Computed values

ωB97M-V/C-PCM//B3LYP-D4 predicts that the aqueous cleavage of the Ge-O bond of GeH2(GeH3)-OH (a cluster model of germanium) by HF with H3O⁺ (3 more waters included explicitly, 1 mol dm⁻³ etchant with its components already associated, proceeds associatively) (remark: this method missed its lab check; the change with temperature is unreliable; rough, as its top isn't a saddle) has a log₁₀(k_TST/s⁻¹) per bond (80 °C, [preassociated etchant] = 1 M) of 7.4.
ωB97M-V/C-PCM//B3LYP-D4 predicts that F⁻ attack on BF2–OSi(OH)3 with B–O bond rupture in water (molecular model of borosilicate glass) (microsolvated by 3 extra waters, 1 mol/L etchant, associative route) (remark: this method missed its lab check; the change with temperature is unreliable; a lower path may exist) has a log₁₀(k_TST/s⁻¹) per bond (80 °C, [etchant] = 1 M) of -7.3.
r2SCAN-D4/SMD//B3LYP-D4 gives the aqueous cleavage of the Si-C bond of Si(OH)3-C≡CH (a cluster model of a low-k film, as made or after a plasma) by F⁻ (microsolvated by 3 extra waters, 1 mol/L etchant, associative route) (remark: this method missed its lab check; the change with temperature is unreliable; B3LYP-D4 and ωB97M-V disagree, so the saddle may be misplaced) a log₁₀(k_TST/s⁻¹) per bond (80 °C, [etchant] = 1 M) of 4.2.
LC-ωPBE-D3(BJ)/SMD//B3LYP-D4 gives Ge-Te bond breaking by H2O in the water-solvated GeH2(OH)-TeGeH3 cluster model of GeTe (extra explicit H2O: 3, medium: pure water, mechanism: direct with no adduct) (remark: this method missed its lab check; the change with temperature is unreliable) a log10 of the Eyring rate constant per bond (s⁻¹) in pure water at 80 °C of 1.6 and a log10 of the Eyring rate constant per bond (s⁻¹) in pure water at 160 °C of 2.1.
PBE0-D3(BJ)/SMD//B3LYP-D4 gives the aqueous cleavage of the Si-N bond of Si(NH2)2-NH in the ring Si(NH2)2NH(SiH2NH) (a cluster model of silicon nitride) by water (3 additional explicit water molecules, pure water, associative mechanism) (remark: this method missed its lab check; the change with temperature is unreliable; ωB97M-V's Si-N barriers are far below those from measured etch rates) a log10 of the Eyring rate constant per bond (s⁻¹) in pure water at 80 °C of 1.7 and a log10 of the Eyring rate constant per bond (s⁻¹) in pure water at 160 °C of 2.2.
r2SCAN-D4/SMD//B3LYP-D4 predicts that the silicon nitride wet-etch step in which aqueous HF with acetic acid breaks the Si-N bond of the model cluster Si(NHSiH3)2(OH)-NHSiH3 (3 more waters included explicitly, 1 mol dm⁻³ etchant with its components already associated, proceeds associatively) (remark: this method missed its lab check; the change with temperature is unreliable; ωB97M-V's Si-N barriers are far below those from measured etch rates) has a log₁₀(k_TST/s⁻¹) per bond (80 °C, [preassociated etchant] = 1 M) of 6.4.
LC-ωPBE-D3(BJ)/SMD//B3LYP-D4 predicts that Ti–O bond cleavage in Ti(OH)3-OTi(OH)3 (a cluster model of TiO2) by HCl in aqueous solution (reactants plus 3 explicit H2O, preformed etchant complex conc. 1 M, incoming group attaches to the metal first) (remark: this method missed its lab check; the change with temperature is unreliable; the metal has fewer neighbors than in many solids, so may react far more easily than its film; the metal may hold too few waters; ωB97M-V's barriers on metals are below measured ones; forms with a further bridge, which can be much lower, were left out) has a log₁₀(k_TST/s⁻¹) per bond (80 °C, [preassociated etchant] = 1 M) of 5.3.
r2SCAN-D4/SMD//B3LYP-D4 gives the aqueous cleavage of the Si-N bond of SiH-NH at a corner of the cage Si4(NH)6, whose other corners bear H (a cluster model of silicon nitride) by H3PO4 (3 further explicit waters, etchant at 1 mol/L, direct path with no adduct) (remark: this method missed its lab check; the change with temperature is unreliable; ωB97M-V's Si-N barriers are far below those from measured etch rates) a log₁₀(k_TST/s⁻¹) per bond (80 °C, [etchant] = 1 M) of 11.8 and a log₁₀(k_TST/s⁻¹) per bond (160 °C, [etchant] = 1 M) of 10.0.
r2SCAN-D4/SMD//B3LYP-D4 predicts that aqueous-phase HCl attack cleaving the Ti–N linkage of the Ti(OH)3-NH2 cluster representing an oxidized titanium nitride surface (reactants plus 3 explicit H2O, preformed etchant complex conc. 1 M, incoming group attaches to the metal first) (remark: this method missed its lab check; the change with temperature is unreliable; a lower path may exist; the metal has fewer neighbors than in many solids, so may react far more easily than its film; the metal may hold too few waters; ωB97M-V's barriers on metals are below measured ones) has a log₁₀(k_TST/s⁻¹) per bond (80 °C, [preassociated etchant] = 1 M) of -3.1.
r2SCAN-D4/SMD//B3LYP-D4 predicts that the aqueous-phase hydrolysis of the Zr-O linkage by H3O⁺ in the Zr(OH)3-OZr(OH)3 cluster representing ZrO2 (extra explicit H2O: 3, etchant: 1 mol/L, reaction type: hydrolysis) (remark: this method missed its lab check; the change with temperature is unreliable; the metal has fewer neighbors than in many solids, so may react far more easily than its film; the metal may hold too few waters; ωB97M-V's barriers on metals are below measured ones; forms with a further bridge, which can be much lower, were left out) has a log₁₀(k_TST/s⁻¹) per bond (80 °C, [etchant] = 1 M) of 5.3 and a log₁₀(k_TST/s⁻¹) per bond (160 °C, [etchant] = 1 M) of 6.5.
ωB97M-V/C-PCM//B3LYP-D4 gives Si-Si bond cleavage by aqueous OH⁻ at SiH2-SiH2 in the SiH2(SiH2)5 ring cluster model of amorphous silicon (microsolvated by 3 extra waters, 1 mol/L etchant, associative route) (remark: this method missed its lab check; the change with temperature is unreliable) a log₁₀(k_TST/s⁻¹) per bond (80 °C, [etchant] = 1 M) of 4.5.
LC-ωPBE-D3(BJ)/SMD//B3LYP-D4 gives Si(OSiH3)3-H + NH2O⁻ (Si-H cleavage in water, Si native oxide cluster model) (microsolvated by 3 extra waters, 1 mol/L etchant, associative route) (remark: this method missed its lab check; the change with temperature is unreliable) a log₁₀(k_TST/s⁻¹) per bond (80 °C, [etchant] = 1 M) of 4.7.
LC-ωPBE-D3(BJ)/SMD//B3LYP-D4 gives the aqueous cleavage of the Al-O bond of Al(OH)2(H2O)-OSi(OH)3 (a cluster model of a silicate of Al) by oxalic acid (with 3 extra explicit water molecules and 1 M etchant, route where the new group first attaches to the metal) (remark: this method missed its lab check; the change with temperature is unreliable; the metal has fewer neighbors than in many solids, so may react far more easily than its film; the metal may hold too few waters; ωB97M-V's barriers on metals are below measured ones; forms with a further bridge, which can be much lower, were left out) a log₁₀(k_TST/s⁻¹) per bond (80 °C, [etchant] = 1 M) of 4.4.
LC-ωPBE-D3(BJ)/SMD//B3LYP-D4 predicts that the aqueous cleavage of the Ge-O bond of GeCl(OH)2-OGeH3 (a cluster model of GeO2) by HF (3 further explicit waters, etchant at 1 mol/L, associative path) (remark: this method missed its lab check; the change with temperature is unreliable) has a log₁₀(k_TST/s⁻¹) per bond (80 °C, [etchant] = 1 M) of 5.5.
PBE0-D3(BJ)/SMD//B3LYP-D4 gives aqueous-phase Si–O bond scission in the SiO2 model cluster Si(OH)2F-OSi(OH)3 by H2O with the assistance of ethylenediamine (EDA) (microsolvated by 3 extra waters, 1 mol/L etchant, associative route) (remark: this method missed its lab check; the change with temperature is unreliable) a log₁₀(k_TST/s⁻¹) per bond (80 °C, [etchant] = 1 M) of 4.8.
PBE0-D3(BJ)/SMD//B3LYP-D4 gives Si–O bond cleavage in Si(OH)2F-OSiH3 (a cluster model of SiO2) by HF in aqueous solution (no further explicit waters, etchant at 1 mol/L, associative path) (remark: this method missed its lab check; the change with temperature is unreliable) a log₁₀(k_TST/s⁻¹) per bond (80 °C, [etchant] = 1 M) of -1.9.
ωB97M-V/C-PCM//B3LYP-D4 gives Al-N bond breaking by OH⁻(aq) in AlN modeled as an Al(OH)2(H2O)-NHAl(OH)2(H2O) cluster (extra explicit H2O: 3, etchant: 1 mol/L, reaction type: hydrolysis) (remark: this method missed its lab check; the change with temperature is unreliable; the metal has fewer neighbors than in many solids, so may react far more easily than its film; the metal may hold too few waters; ωB97M-V's barriers on metals are below measured ones; forms with a further bridge, which can be much lower, were left out) a log₁₀(k_TST/s⁻¹) per bond (80 °C, [etchant] = 1 M) of 7.0.
LC-ωPBE-D3(BJ)/SMD//B3LYP-D4 predicts that the hydrolysis of the Si-H bond of Si(GeH3)2(SiH3)-H (SiGe cluster model) in water (3 additional explicit water molecules, pure water, associative mechanism) (remark: this method missed its lab check; the change with temperature is unreliable) has a log10 of the Eyring rate constant per bond (s⁻¹) in pure water at 80 °C of -9.8 and a log10 of the Eyring rate constant per bond (s⁻¹) in pure water at 160 °C of -7.2.
r2SCAN-D4/SMD//B3LYP-D4 predicts that the aqueous cleavage of the Ga-N bond of GaCl2(H2O)-NH2 (a cluster model of GaN) by H3PO4 (3 further explicit waters, etchant at 1 mol/L, a path on which the metal first binds the new group) (remark: this method missed its lab check; the change with temperature is unreliable; the metal has fewer neighbors than in many solids, so may react far more easily than its film; the metal may hold too few waters; ωB97M-V's barriers on metals are below measured ones) has a log₁₀(k_TST/s⁻¹) per bond (80 °C, [etchant] = 1 M) of 4.5 and a log₁₀(k_TST/s⁻¹) per bond (160 °C, [etchant] = 1 M) of 4.2.
LC-ωPBE-D3(BJ)/SMD//B3LYP-D4 gives the Si–N bond-breaking reaction between H3PO4 and Si(OH)3-NH2 (silicon nitride in the cluster approximation) under aqueous conditions (1 further explicit water, etchant at 1 mol/L, associative path) (remark: this method missed its lab check; the change with temperature is unreliable; ωB97M-V's Si-N barriers are far below those from measured etch rates) a log₁₀(k_TST/s⁻¹) per bond (80 °C, [etchant] = 1 M) of 8.6 and a log₁₀(k_TST/s⁻¹) per bond (160 °C, [etchant] = 1 M) of 9.6.
DLPNO-CCSD(T)/CBS//B3LYP-D4 plus ωB97M-V/SMD solvation gives the aqueous-phase scission of the Si-C linkage by HF in the SiF3-CH3 cluster representing a low-κ SiCOH dielectric (no further explicit waters, etchant at 1 mol/L, direct path with no adduct) (remark: this method missed its lab check; the change with temperature is unreliable) a log₁₀(k_TST/s⁻¹) per bond (80 °C, [etchant] = 1 M) of -15.2.
PBE0-D3(BJ)/SMD//B3LYP-D4 predicts that Si-Ge bond breaking by H2O in the water-solvated SiHF2-GeH3 cluster model of SiGe (3 additional explicit water molecules, pure water, associative mechanism) (remark: this method missed its lab check; the change with temperature is unreliable; ωB97M-V's barriers for Ge and SiGe are far above those from measured etch rates) has a log10 of the Eyring rate constant per bond (s⁻¹) in pure water at 80 °C of 2.1 and a log10 of the Eyring rate constant per bond (s⁻¹) in pure water at 160 °C of 2.7.
PBE0-D3(BJ)/SMD//B3LYP-D4 gives the aqueous cleavage of the Si-Si bond of SiHF2-SiH3 (a cluster model of silicon) by HF2⁻ (3 further explicit waters, etchant at 1 mol/L, associative path) (remark: this method missed its lab check; the change with temperature is unreliable) a log₁₀(k_TST/s⁻¹) per bond (80 °C, [etchant] = 1 M) of 1.7.
PBE0-D3(BJ)/SMD//B3LYP-D4 gives the aqueous oxidation of the Ge-Ge bond of Ge(OH)3-GeH3 (a cluster model of germanium) by peracetic acid (3 further explicit waters, etchant at 1 mol/L, multistep oxidation) (remark: this method missed its lab check; the change with temperature is unreliable; ωB97M-V's barriers for Ge and SiGe are far above those from measured etch rates) a log₁₀(k_TST/s⁻¹) per bond (80 °C, [etchant] = 1 M) of -3.6.
LC-ωPBE-D3(BJ)/SMD//B3LYP-D4 gives H2O2 oxidation of the Si–H bond of the Si model cluster SiH(SiH3)2–H in water (1 M etchant, +3 explicit H2O, multi-step oxidation) (remark: this method missed its lab check; the change with temperature is unreliable) a log₁₀(k_TST/s⁻¹) per bond (80 °C, [etchant] = 1 M) of -13.0.
PBE0-D3(BJ)/SMD//B3LYP-D4 gives the aqueous cleavage of the Si-N bond of Si(OSi(OH)3)(OH)2-NHSiH3 (a cluster model of nitride with silica on it) by HF2⁻ (microsolvated by 3 extra waters, 1 mol/L etchant, associative route) (remark: this method missed its lab check; the change with temperature is unreliable; ωB97M-V's Si-N barriers are far below those from measured etch rates) a log₁₀(k_TST/s⁻¹) per bond (80 °C, [etchant] = 1 M) of 4.9.
PBE0-D3(BJ)/SMD//B3LYP-D4 predicts that the acid hydrolysis reaction of Si(OH)3-OTi(OH)3 with H3O⁺ (aqueous Si–O cleavage, Ti silicate cluster model) (microsolvated by 3 extra waters, 1 mol/L etchant, associative route) (remark: this method missed its lab check; the change with temperature is unreliable; the metal has fewer neighbors than in many solids, so may react far more easily than its film; the metal may hold too few waters; forms with a further bridge, which can be much lower, were left out) has a log₁₀(k_TST/s⁻¹) per bond (80 °C, [etchant] = 1 M) of 0.2 and a log₁₀(k_TST/s⁻¹) per bond (160 °C, [etchant] = 1 M) of 0.4.
PBE0-D3(BJ)/SMD//B3LYP-D4 predicts that the aqueous cleavage of the Si-N bond of Si(OH)3-NHSiH3 (a cluster model of silicon nitride) by HF2⁻ (3 further explicit waters, etchant at 1 mol/L, associative path) (remark: this method missed its lab check; the change with temperature is unreliable; ωB97M-V's Si-N barriers are far below those from measured etch rates) has a log₁₀(k_TST/s⁻¹) per bond (80 °C, [etchant] = 1 M) of 3.0.
LC-ωPBE-D3(BJ)/SMD//B3LYP-D4 predicts that the aqueous cleavage of the B-O bond of [BF2(OH)-OH]⁻ by HF (3 further explicit waters, etchant at 1 mol/L, dissociative path) (remark: this method missed its lab check; the change with temperature is unreliable; rough, as its top isn't a saddle) has a log₁₀(k_TST/s⁻¹) per bond (80 °C, [etchant] = 1 M) of 1.5.
PBE0-D3(BJ)/SMD//B3LYP-D4 gives the aqueous cleavage of the Ge-Si bond of Ge(SiH3)(OH)2-SiH3 (a cluster model of SiGe) by NH2O⁻ (3 further explicit waters, etchant at 1 mol/L, associative path) (remark: this method missed its lab check; the change with temperature is unreliable; ωB97M-V's barriers for Ge and SiGe are far above those from measured etch rates) a log₁₀(k_TST/s⁻¹) per bond (80 °C, [etchant] = 1 M) of -0.4.
LC-ωPBE-D3(BJ)/SMD//B3LYP-D4 predicts that the rupture of the Ti–O linkage of Ti(OH)3–OSi(OH)3 (a molecular model of titanium silicate) on reaction with HCl in water (reactants plus 3 explicit H2O, preformed etchant complex conc. 1 M, incoming group attaches to the metal first) (remark: this method missed its lab check; the change with temperature is unreliable; the metal has fewer neighbors than in many solids, so may react far more easily than its film; the metal may hold too few waters; ωB97M-V's barriers on metals are below measured ones; forms with a further bridge, which can be much lower, were left out) has a log₁₀(k_TST/s⁻¹) per bond (80 °C, [preassociated etchant] = 1 M) of 6.4.
DLPNO-CCSD(T)/CBS//B3LYP-D4 plus ωB97M-V/SMD solvation predicts that the aqueous cleavage of the Si-P bond of SiH2(OH)-PH2 (a cluster model of phosphorus-doped silicon) by HF (3 further explicit waters, etchant at 1 mol/L, associative path) (remark: this method missed its lab check; the change with temperature is unreliable) has a log₁₀(k_TST/s⁻¹) per bond (80 °C, [etchant] = 1 M) of 1.4.